Computed values

Within rev-vdW-DF2, SnPb5C4Ge2 (space group P1) (remark: doubtful: it includes the strain energy of another functional's geometry) is found to have a ΔH_mix relative to Pb3C2Ge (Imm2) and Sn3C2Ge (Imm2) of 1.098 meV/atom.